First-principles data

Si-O bond breaking by H2O in the water-solvated Si(OH)3-OSiH3 cluster model of SiO2, 2 further explicit waters, in pure water, associative path | ωB97M-V/C-PCM//B3LYP-D4 (remark: this method missed its lab check; the change with temperature is unreliable) | log10 of the Eyring rate per bond in s⁻¹ (80 °C, in pure water): -4.4 | log10 of the Eyring rate per bond in s⁻¹ (160 °C, in pure water): -3.2
lone potassium atom on a free-standing one-layer 1T-HfS2 membrane with one missing S atom in the top face | r2SCAN+rVV10 (remark: not checked against measurements) | barrier to pass through the sheet from where it lands (from above): 4.65 eV | barrier to pass through the sheet from where it lands (from below): 4.60 eV
low-density a-InGaZnO4 (ρ = 5.53 g/cm³), In atom (neighbours O at 2.06, 2.07, 2.10, 2.16 and 2.21 Å; nearest metal Ga at 2.99 Å; 2.66 Å from the defect) at an O vacancy (charge +1; the missing O was bonded to 2 In, 1 Ga and 1 Zn; nearest metals Zn at 1.7 Å, Ga at 1.9 Å, In at 2.3 Å, In at 2.7 Å and Zn at 3.8 Å) | DFT (r2SCAN) (remark: not checked against measurements; a learned potential made the glass; this method's Ga and In couplings were 30 to 70% too small in two measured radicals; the isotropic part lacks core polarization; this form is never the stable one in HSE06) | isotropic ¹¹⁵In hyperfine coupling: -55.8 MHz | principal ¹¹⁵In hyperfine value (smallest in size): -48.5 MHz | principal ¹¹⁵In hyperfine value (middle in size): -59.0 MHz | principal ¹¹⁵In hyperfine value (largest in size): -59.9 MHz
MoOCl4 adsorbed on Si-terminated Mo3Si(110) | detailed balance with unit sticking on RPBE//rev-vdW-DF2 (remark: the same calculation in rev-vdW-DF2 missed its lab check on binding energies) | log10 of the desorption rate constant in s⁻¹ (200 °C): 1.5 | log10 of the desorption rate constant in s⁻¹ (300 °C): 4.4 | log10 of the desorption rate constant in s⁻¹ (400 °C): 6.4
the reaction BC* → B* + C* on Si-terminated tetragonal WSi2(112) | rev-vdW-DF2 (remark: not checked against measurements; an adsorbed atom has sunk below the surface; the surface itself rearranges) | reaction energy (each species adsorbed separately): 0.84 eV
amorphous SiO2 with 4.1 OH per nm², Br atom (bonded to Hf; accepting an H bond from O; one of 4 alike) of intact adsorbed HfBr4, coverage 0.69 per nm² | PBEsol ΔSCF on r2SCAN+rVV10 geometries (remark: its lab check passed, but had no case like this; one small patch, and a learned potential made the glass; the surface is metastable, as it has a lower form) | core-level Br 3d5/2 binding energy (from the vacuum level of the adsorbate-free surface, calibrated to one measured line): 74.45 eV
the gas-phase dissociation Nb(NtBu)Br⁺ → Nb(NtBu)⁺ + Br | ωB97M-V//ωB97X-D3(BJ) (remark: not checked against measurements) | dissociation energy at 0 K: 3.57 eV
ferroelectric orthorhombic HfO2, F(O)-H(i) associate, charge 0, at a 3-fold site of O, C1 symmetry, local vibrational mode: the highest of 3 | DFT (r2SCAN) | isotope shift of the harmonic wavenumber (D in place of the defect's H): -455.8 cm-1 | harmonic H/D wavenumber ratio (D in place of the defect's H): 1.401
the aqueous equilibrium [TeO(OH)5]⁻ + C3H4O4 ⇌ [Te(C3H2O4)(OH)5]⁻ + H2O, ligand, in any protonation state: malonate | ωB97M-V/C-PCM//B3LYP-D4 with no outer waters (remark: not checked against measurements, and ωB97M-V/SMD's mean absolute error on binding constants is 8.1 log units) | log10 of the equilibrium constant at 25 °C: 3.0
gaseous IrO2H⁺, doublet, cation of: hydridodioxoiridium | ωB97X-D3(BJ) | Ir-O distance (center to ligand): 1.656 Å | Ir-H distance: 1.579 Å | H-Ir-O angle: 102 degrees | O-Ir-O angle: 138 degrees
MoO2(acac)2 adsorbed on Mo(321), acac: acetylacetonate | detailed balance with unit sticking on rev-vdW-DF2 (remark: this method missed its lab check on binding energies; some starts fell apart, so it may be short-lived) | log10 of the desorption rate constant in s⁻¹ (200 °C): -50.9 | log10 of the desorption rate constant in s⁻¹ (300 °C): -38.3 | log10 of the desorption rate constant in s⁻¹ (400 °C): -29.4
adsorbed Al(C2H5)2 on Al/Rh-terminated RhAl(110) | rev-vdW-DF2 | net Bader charge on the adsorbate: 0.80 e | work function change on adsorption (one adsorbate per 1.01 nm²): -0.63 eV | highest harmonic wavenumber of the adsorbate: 2986 cm-1